| Compound | Space group | Case | Method | Remark | Result | lab value |
|---|---|---|---|---|---|---|
| Sc2AuAg3 | P4mm | In incorporated on the Au sublattice (InAu), 1 in 4 | HSE | - | electronic DOS in a window of about ±0.4 eV centered on the Fermi energy 0.239 states/eV per atom | - |
| Mg4La2IrRh | Amm2 | (010) facet, 6.2 Å film | GGA-PBEsol | - | electronic DOS in a window of about ±0.2 eV centered on the Fermi energy 0.668 states/eV per atom | - |
| Cd2ZnTe3 | P1 | - | GGA-PBEsol | - | theoretical largest spacing between adjacent energy levels near the Fermi level 0.678 eV; theoretical highest occupied to lowest unoccupied eigenvalue gap 0.678 eV | - |
| SrMg2Sn2 | P4/nmm | (100) facet, 9.5 Å film | DFT-LDA | - | electronic DOS in a window of about ±0.2 eV centered on the Fermi energy 0.274 states/eV per atom | - |
| AlGaTeSe4 | I-4 | - | GGA-PBEsol | - | compression modulus 24 GPa | - |
| Pt2AuAg8 | C2/m | (100) surface, 14.0 Å film | HSE | doubtful: it includes the strain energy of another functional's geometry | surface energy 1.4 J/m² | - |
| Sr2CN2ClBr | Cm | I incorporated on the Cl sublattice (ICl), 1 in 6 | GGA-PBEsol | - | theoretical largest spacing between adjacent energy levels near the Fermi level 4.036 eV; theoretical highest occupied to lowest unoccupied eigenvalue gap 4.036 eV | - |
| CaNi4Ge6 | I-42m | (100) facet, 9.4 Å film | SevenNet-l3i5 (machine-learned potential) | - | surface energy 0.8 J/m² | - |
| In4Ga4Se5Te3 | Pm | - | DFT-LDA | - | theoretical largest spacing between adjacent energy levels near the Fermi level 0.283 eV; theoretical highest occupied to lowest unoccupied eigenvalue gap 0.283 eV | - |
| Zr5Ge4 | P6_3/mcm | Ta incorporated on the Zr sublattice (TaZr) (7-fold site), 1 in 20 | r²SCAN+SOC | - | electronic DOS in a window of about ±0.4 eV centered on the Fermi energy 0.441 states/eV per atom | - |
| LiNbO3-type ZnSnO3 | - | Sc incorporated on the Sn sublattice (ScSn), 1 in 8 | GGA-PBEsol | - | theoretical largest spacing between adjacent energy levels near the Fermi level 1.586 eV; theoretical highest occupied to lowest unoccupied eigenvalue gap 0.000 eV | undoped ZnSnO3 (R3c): band gap 3.4 eV |
| SrMgSe2 | R-3m | (10-10) facet, 9.5 Å film | GGA-PBEsol | doubtful: the cells may differ in a second way, such as a distortion that only some of them made, so their differences needn't come from the stated change | E_vac − E_VBM 4.4 eV | - |
| Sr2TlInI6 | R3 | neutral Sr monovacancy (VSr) (site 2 of 2), 30-atom cell, from the pure elements | HSE | - | formation energy 5.3 eV | - |
| Ta3WS7Se | Cm | Sb incorporated on the S sublattice (SbS) (site 2 of 7), 1 in 21 | HSE06+D3(BJ) | doubtful: the cell isn't fully relaxed | electronic DOS in a window of about ±0.4 eV centered on the Fermi energy 0.349 states/eV per atom | - |
| Ba2ScSbO6 | Fm-3m | Bi incorporated on the Sb sublattice (BiSb), 1 in 4 | MACE-MPA-0 (machine-learned potential) | - | energy of substitution 2.7 eV | - |
| A15 V3Pd | - | - | SevenNet-l3i5 (machine-learned potential) | - | polycrystalline longitudinal sound velocity 5.642 km/s; vt (polycrystal) 2.361 km/s; elastic Debye temperature θD 330.3 K | - |